We ran HSE06 on cubic Mg4Rh7P6 (#229) (crystal structure from r2SCAN) and found that its mean Fermi velocity v_F is 4.33 ×10⁵ m/s.
We ran r2SCAN + SOC on cubic LiPdIn2 (#225) (crystal structure from r2SCAN) and found that its mean Fermi velocity v_F is 12.0 ×10⁵ m/s.
When orthorhombic SrAu2 (#74) (r2SCAN-relaxed structure, a < b < c) is calculated with LAK, the mean Fermi velocity v_F is 9.05 ×10⁵ m/s.
When tetragonal LaNi9Si2 (#141) (crystal structure from r2SCAN) is calculated with PBEsol, the mean Fermi velocity v_F is 2.84 ×10⁵ m/s.
We ran HSE06 on YAuAl (Pnma) (r2SCAN structure, axes b < a < c) and found that its mean Fermi velocity v_F is 5.66 ×10⁵ m/s.
When hexagonal LuAuIn (#189) (crystal structure from r2SCAN) is calculated with HSE06, the mean Fermi velocity v_F is 7.84 ×10⁵ m/s.
When hexagonal LaCuPb (#194) (crystal structure from r2SCAN) is calculated with PBEsol, the mean Fermi velocity v_F is 4.94 ×10⁵ m/s.
We ran PBEsol on rock-salt LaSe (Fm-3m) (r2SCAN structure) (remark: without dispersion, so weakly bound layers or chains may lie too far apart) and found that its mean Fermi velocity v_F is 6.95 ×10⁵ m/s.